First-principles data

1. rhombohedral Cu8Al7O13(BO3) [R3m, no. 160], no spin: B3LYP ρ_calc 4.88 g/cc
2. CrWO4 [Cmmm]: r²SCAN ρ_calc 7.92 g/cc, energy above the convex hull of competing phases 42 meV per atom, E_coh 6.11 eV per atom
3. Hf2CuGa3 [Cm]: r²SCAN ρ_calc 10.65 g/cc, energy above the convex hull of competing phases -4 meV per atom, E_coh 4.68 eV per atom, density of states at the Fermi level 0.33 per eV per atom
4. hexagonal GdMgPd [P-62m, no. 189]: r²SCAN ρ_calc 7.24 g/cc, energy above the convex hull of competing phases -15 meV per atom, E_coh 3.92 eV per atom, density of states at the Fermi level 0.64 per eV per atom
5. trigonal Mg2In2Se4S [P-3m1, no. 164]: r²SCAN+rVV10 ρ_calc 4.65 g/cc, energy above the convex hull of competing phases 38 meV per atom, E_coh 3.59 eV per atom
6. tetragonal In2GeTe [I-42d, no. 122]: r²SCAN ρ_calc 5.45 g/cc, energy above the convex hull of competing phases -9 meV per atom, E_coh 2.99 eV per atom
7. monoclinic Mg3Au6In [P21/m, no. 11]: PBEsol ρ_calc 12.94 g/cc, energy above the convex hull of competing phases 22 meV per atom, density of states at the Fermi level 0.28 per eV per atom
8. La4OsSi5O18 [P1], no spin: r²SCAN ρ_calc 4.72 g/cc, E_coh 6.55 eV per atom
9. triclinic Pd4Te3Br4 [P-1, no. 2]: r²SCAN+rVV10 ρ_calc 6.33 g/cc, energy above the convex hull of competing phases 0 meV per atom, E_coh 3.26 eV per atom
10. rhombohedral ScPt12 [R-3, no. 148], no spin: r²SCAN ρ_calc 19.70 g/cc, E_coh 5.87 eV per atom, density of states at the Fermi level 1.317 per eV per atom
11. HfCuGe [P-62m]: r²SCAN ρ_calc 11.01 g/cc, energy above the convex hull of competing phases 89 meV per atom, E_coh 5.17 eV per atom, density of states at the Fermi level 0.60 per eV per atom
12. hexagonal LiGdZn2Ge2 [P63/mmc, no. 194]: r²SCAN ρ_calc 6.83 g/cc, energy above the convex hull of competing phases 18 meV per atom, E_coh 3.22 eV per atom, density of states at the Fermi level 0.19 per eV per atom
13. orthorhombic WRh2 [Pnma, no. 62]: r²SCAN ρ_calc 15.10 g/cc, energy above the convex hull of competing phases -16 meV per atom, E_coh 6.55 eV per atom, density of states at the Fermi level 0.49 per eV per atom
14. trigonal LaAl2Si2 [P-3m1, no. 164]: r²SCAN ρ_calc 3.80 g/cc, energy above the convex hull of competing phases -7 meV per atom, E_coh 4.55 eV per atom, density of states at the Fermi level 0.36 per eV per atom
15. orthorhombic Lu2Ni2In [Cmmm, no. 65]: r²SCAN ρ_calc 10.11 g/cc, energy above the convex hull of competing phases -29 meV per atom, E_coh 4.60 eV per atom, density of states at the Fermi level 0.49 per eV per atom
16. Rb2KFeF6 [Fm-3m]: r²SCAN+U ρ_calc 3.61 g/cc, energy above the convex hull of competing phases -16 meV per atom
17. hexagonal InGaO3 [P63/mmc]: r²SCAN+rVV10 ρ_calc 6.74 g/cc, energy above the convex hull of competing phases -5 meV per atom, E_coh 4.85 eV per atom
18. trigonal BiInTe [P-3m1, no. 164]: vdW-DF-cx ρ_calc 7.06 g/cc, energy above the convex hull of competing phases 51 meV per atom, density of states at the Fermi level 0.09 per eV per atom
19. hexagonal Rh2Zn3Sn2 [P63/mmc, no. 194]: r²SCAN ρ_calc 8.95 g/cc, energy above the convex hull of competing phases 98 meV per atom, E_coh 3.41 eV per atom, density of states at the Fermi level 0.33 per eV per atom
20. As4Se2S [R-3m]: r²SCAN+D4 ρ_calc 5.10 g/cc, energy above the convex hull of competing phases 44 meV per atom, density of states at the Fermi level 0.00 per eV per atom
21. cubic YTh3N [Pm-3m, no. 221]: r²SCAN ρ_calc 10.04 g/cc, energy above the convex hull of competing phases 121 meV per atom, E_coh 6.01 eV per atom, density of states at the Fermi level 1.16 per eV per atom
22. Al2SeO6 [Pnnm]: r²SCAN ρ_calc 4.50 g/cc, energy above the convex hull of competing phases 30 meV per atom, E_coh 5.05 eV per atom
23. PbSb2O6-type SrSb2O6: r²SCAN ρ_calc 5.42 g/cc, energy above the convex hull of competing phases -104 meV per atom, E_coh 4.74 eV per atom
24. TaMo2 [Fmmm]: r²SCAN ρ_calc 12.64 g/cc, energy above the convex hull of competing phases 91 meV per atom, E_coh 6.50 eV per atom, density of states at the Fermi level 0.48 per eV per atom